First-principles data

r²SCAN+rVV10 run on monoclinic Tl3ScNp2Te6 (#12) finished: net magnetization = 0.00 Bohr magnetons per atom
r²SCAN+U run on NaPuVF6 (P-31c) finished: net magnetization = 0.89 Bohr magnetons per atom
r²SCAN+rVV10 run on hexagonal Y6IrAs2 (#189) finished: net magnetization = 0.39 Bohr magnetons per atom
r²SCAN+rVV10 run on BaMnSn2Se4 (Cmcm) finished: net magnetization = 0.00 Bohr magnetons per atom
r2SCAN run on Fe4Sb3 (C2/m) finished: net magnetization = 1.47 Bohr magnetons per atom
r2SCAN run on orthorhombic Y2Al3 (#71) finished: net magnetization = 0.19 Bohr magnetons per atom
r²SCAN+U run on KU(PO4)2 (R-3) finished: net magnetization = 0.08 Bohr magnetons per atom
r2SCAN run on Heusler Ni2FeAl finished: net magnetization = 0.94 Bohr magnetons per atom
r2SCAN run on rhombohedral ZnInF6 (#148) finished: net magnetization = 0.12 Bohr magnetons per atom
r²SCAN+rVV10 run on orthorhombic Rb2NaZnBi2 (#72) finished: net magnetization = 0.11 Bohr magnetons per atom
r2SCAN run on tetragonal Ba3Yb2O5Cl2 (#139) finished: net magnetization = 0.00 Bohr magnetons per atom
r2SCAN run on triclinic NaLaRu2O8 (#1) finished: net magnetization = 0.00 Bohr magnetons per atom
r²SCAN+U run on rhombohedral Cs2Cu3IrF12 (#166) finished: net magnetization = 0.11 Bohr magnetons per atom
r²SCAN+U run on Tl2PuO4 (C2/m) finished: net magnetization = 0.00 Bohr magnetons per atom
r²SCAN+U run on trigonal SrMnTeO6 (#149) finished: net magnetization = 0.00 Bohr magnetons per atom
r2SCAN run on tetragonal CaLa6Sc (#123) finished: net magnetization = 0.00 Bohr magnetons per atom
r2SCAN run on orthorhombic SrCr2B6 (#71) finished: net magnetization = 0.00 Bohr magnetons per atom
r2SCAN run on triclinic GaTi5Se8 (#1) finished: net magnetization = 0.29 Bohr magnetons per atom
r2SCAN run on LaSc3Ag2 (P4/mmm) finished: net magnetization = 0.00 Bohr magnetons per atom
r2SCAN run on orthorhombic TcOF3 (#19) finished: net magnetization = 0.00 Bohr magnetons per atom
r²SCAN+U+rVV10 run on trigonal (NH4)2CrF5·6H2O (#165) finished: net magnetization = 0.09 Bohr magnetons per atom
r²SCAN+rVV10 run on tetragonal AgPuTe2 (#113) finished: net magnetization = 1.25 Bohr magnetons per atom
r²SCAN+U run on triclinic SnV2(P2O7)2 (#1) finished: net magnetization = 0.19 Bohr magnetons per atom
r2SCAN run on Mg7Mn (P-6m2) finished: net magnetization = 0.51 Bohr magnetons per atom